Computed values

Within ωB97M-V//PBE0-D3(BJ), gaseous WOI2 is found to have a ground-state spin multiplicity of 3. Within DFT-r2SCAN, the C_O defect in sapphire (Al2O3) (net charge +4, off-centre C in the optimised geometry, akin to an interstitial with an adjacent vacancy) is found to have a C–O distance for the 2 nearest O atoms among the neighbors of C and of its initial site of 1.33 angstrom, a C–O stretching force constant for the 2 nearest O atoms among the neighbors of C and of its initial site of 28.9 eV/Å², a C–Al distance for the 2 nearest Al atoms among the neighbors of C and of its initial site of 2.81 angstrom, a C–Al stretching force constant for the 2 nearest Al atoms among the neighbors of C and of its initial site of 0.6 eV/Å², a distance r(C–Al) to the 3rd–4th nearest Al (counting atoms neighbouring C or its initial position) of 2.88 angstrom and a radial force constant for the 3rd to 4th shortest C–Al contacts (counting Al atoms neighbouring C or its unrelaxed site) of 0.5 eV/Å². Within transition-state theory on optB88-vdW//r2SCAN+rVV10, the reaction O-H* + HfCl4 → O-HfCl3* + HCl on Cu2O(100) model of the Cu native oxide, with 5.6 bridging OH sites per nm² (at a gas pressure of 10 Pa, in a 1.43 nm² simulation cell) (remark: r2SCAN+rVV10 missed its lab check on sticking probabilities; with estimated vibrations) is found to have a log₁₀ of the net reaction rate per surface site (s⁻¹) at 150 °C, side reactions ignored of 3.6, a log₁₀ of the net reaction rate per surface site (s⁻¹) at 250 °C, side reactions ignored of 4.1, a log₁₀ of the net reaction rate per surface site (s⁻¹) at 350 °C, side reactions ignored of 4.0 and a log₁₀ of the net reaction rate per surface site (s⁻¹) at 450 °C, side reactions ignored of 3.9. Within PBEsol ΔSCF on r2SCAN+rVV10 geometries, an I atom (bonded to Ti; accepting an H bond from N; one of 4 alike) of intact adsorbed TiI4 on β-Si3N4(0001) with 6.0 NH2 and 6.0 NH per nm² (coverage 0.67 per nm²) (remark: its lab check passed, but had no case like this; a bond of the surface opens) is found to have an I 3d5/2 core-level binding energy (CLBE, from the surface's pre-adsorption vacuum level, aligned to one measured peak) of 622.62 eV.